First-principles data

When the gas-phase reaction La(iPr)3 → LaH(iPr)2 + propene is calculated with r2SCAN-D4//PBE0-D3(BJ) (remark: not checked against measurements), the ΔH_298K for the reaction is 117.4 kJ/mol.
We ran DFT-HSE06 on a defect pair of antisite Zn on the Ga sublattice and a Mg substitutional on Zn (ZnGa–MgZn) in monoclinic InGaZnO4 (P2/m) (Ga and Zn ordered in rows, charge 0, spin 1/2, about C1 symmetry, nucleus: O with 1 Mg at 2.00 Å and 3 In at 2.17 to 2.18 Å, 2.85 Å from the atom with the most spin) and found that its smallest-magnitude principal value of the ¹⁷O hyperfine tensor is 2.19 MHz, its oxygen-17 hyperfine interaction tensor eigenvalue with the middle absolute value is 2.36 MHz, its oxygen-17 hyperfine interaction tensor eigenvalue farthest from zero is -13.1 MHz and its core correction A_1c to the ¹⁷O Fermi-contact hyperfine coupling is 4.15 MHz.